Simulation summary

Within r2SCAN + defect scattering theory, TiSi (titanium monosilicide) (Pnma, no. 62) (remark: not checked against measurements; this defect holds the excess only above a site fraction of about 2e-07 at 400 °C; only the initial slope, as a whole at.% may add far less) is found to have a Δρ$_{0}$ per at.% excess Si, Si_Ti antisite-compensated, dilute limit of 76.6 micro-ohm cm.

Within r2SCAN+rVV10 on r2SCAN geometries, an additional Sr atom in organosilicate glass (SiCOH) with a 25% fraction of CH$_{2}$ bridging groups (total charge +2, E$_{F}$ halfway between the band edges, sample mean over cells with the metal at each cell's lowest-energy site) (remark: not checked against measurements; the glass is a bond-switching model) is found to have a formation energy in the Sr-rich limit (bulk Sr reference) of -1.38 eV and a solution energy referenced to the isolated Sr atom of -3.35 eV.

the reaction TiH(CH3)Cl2* → Ti(CH3)Cl2* + H* on Al-terminated γ-TiAl(110) was studied in harmonic transition-state theory on rev-vdW-DF2 (remark: this method missed its lab check on barriers), where its log10(k$_{f}$/s⁻¹) at 200 °C equals 8.9, its log10(k$_{f}$/s⁻¹) at 300 °C equals 9.8, its log10(k$_{f}$/s⁻¹) at 400 °C equals 10.4 and its 300 °C reverse rate constant per site at unit coverages, log10(k/s⁻¹) equals 9.2.

Within CCSD(T) with measured sublimation enthalpies, the reaction MoO2F2(g) + SiH(CH3)3(g) → Mo(s) + SiF2(g) + 2 CO(g) + 7/2 H2(g) + CH3(g) is found to have an enthalpy of reaction at 298 K of 4.10 eV.

CuHf$_{2}$Sb$_{3}$ (P$\bar{4}$m2, no. 115) (crystal structure from r2SCAN) was studied in PBEsol + Boltzmann transport with a constant relaxation time (remark: the same calculation in r2SCAN missed its lab check on Hall coefficients for a constant mean free path; a component's sign depends on the scattering that is assumed; so anisotropic that a polycrystal's value can lie far from the mean), where its ordinary Hall coefficient R$_{0}$ at 295 K in a weak field parallel to a (negative for electron-like carriers) equals 0.928 ×10⁻¹⁰ m³/C, its low-field ordinary Hall coefficient R$_{H}$ at 295 K for B ∥ c equals 1.14 ×10⁻¹⁰ m³/C and its orientationally averaged weak-field ordinary Hall coefficient at 295 K equals 0.998 ×10⁻¹⁰ m³/C.

the aqueous oxidation of the Si-H bond of Si(OSiH3)3-H (a cluster model of silicon's native oxide) by H2O2 with H3O⁺ (microsolvated by 3 additional waters, 1 M etchant with its components preassociated, oxidation via a stepwise route) was studied in ωB97M-V/SMD//B3LYP-D4 (remark: this method missed its lab check; the change with temperature is unreliable), where its maximum Gibbs energy rise from the reactants or any minimum to a later transition state at 80 °C equals 133.1 kJ mol⁻¹ and its log10(k$_{Eyring}$/s⁻¹) per bond at 80 °C with 1 mol/L pre-associated etchant equals -6.8.

Within TASK, near-interfacial V_O in an amorphous SiO$_{2}$/InGaZnO$_{4}$ bilayer, both layers amorphous (0.8 Å from interface 1 in a-InGaZnO$_{4}$, coordinated by 1 Ga, 1 In and 1 Si) (remark: one site in one model; shallow levels aren't counted; a lower structure may be missing) is found to have a stable charge state q at E$_{F}$ = E$_{V}$ (amorphous InGaZnO$_{4}$) of 2 e and an equilibrium defect charge in the n-type limit, E$_{F}$ = E$_{C}$ of amorphous InGaZnO$_{4}$ of 0.00 e.

An O atom (neighbours Ga at 1.86 Å (which has 5 O), Zn at 1.97 Å (4 O), Zn at 2.14 Å (5 O), In at 2.20 Å (5 O)) in a-InGaZnO$_{4}$ (non-defective cell, melt-quench realization 6, spectrum broadened by 1 eV, photon energies calibrated using the experimental ZnO peak) was studied in r2SCAN with half a core hole (remark: such values missed their lab check; a learned potential made the glass), where its O K-edge onset energy (σ = 0.25 Mb) equals 532.37 eV, its center of mass of the O K-edge XAS spectrum between 528 and 548 eV equals 538.96 eV, its O K-edge XAS peak position (1st of 2 peaks) equals 535.2 eV and its O K-edge NEXAFS peak energy (2nd peak out of 2) equals 537.5 eV.

Within CCSD(T)//ωB97X-D3(BJ), gaseous GaF3(C2H4) (name: (ethylene)trifluorogallium) (remark: not checked against measurements) is found to have a vertical IP of 12.61 eV, an adiabatic ionization energy (cation is a weakly bound complex of fragments) of 10.68 eV, an EA (adiabatic, to the rearranged anion) of 1.79 eV and a vertical detachment energy of the rearranged anion of 3.21 eV.

RuAl (ruthenium aluminide) (Pm$\bar{3}$m, no. 221) (constant hydrostatic P = 8 GPa, tension ∥ [111], other σ$_{ij}$ relaxed, σ and ε referenced to the state under P alone) was studied in PBEsol (remark: past the first instability in r2SCAN), where its true stress at 15% elongation equals 27.7 GPa, its true stress at 17.5% elongation equals 28.2 GPa, its true stress at 20% elongation equals 28.0 GPa, its true stress at 22.5% elongation equals 27.8 GPa, its true stress at 25% elongation equals 28.0 GPa and its true stress at 27.5% elongation equals 28.0 GPa.

the gas-phase dissociation CI3⁺ → CI2 + I⁺ was studied in ωB97M-V//ωB97X-D3(BJ) (remark: not checked against measurements), where its ΔE$_{diss}$(0 K) equals 4.67 eV.

Within r2SCAN+rVV10, Mo(C6H6)2 adsorbed on a full inhibitor layer of aniline (bound by aniline → C6H6N* + ½ H2; 4.5 per nm²), less one molecule per cell, on bare TiN(100) surface (lateral cell area: 1.78 nm²) (remark: not checked against measurements; a structure isn't fully relaxed) is found to have a molecular adsorption energy (negative if bound) of -0.85 eV.